First-principles data

## Ca2TiSe4 (#65)
HSEsol results
calculated direct band gap: 1.149 eV
median of the optical transition energies: 4.337 eV

## BiNS2F6 (#65), under +1.5% shear between [100] and [010]
r2SCAN+D3(BJ) results
calculated direct band gap: 2.108 eV

## InGa3Al4N8 (#156)
HSE06 results
calculated direct band gap: 2.623 eV
hole eff. mass (directional harmonic avg.): 0.822 m_e

## MgHg2Zn3S6 (#25), at 2 GPa
evGW0@r2SCAN results
calculated direct band gap: 2.262 eV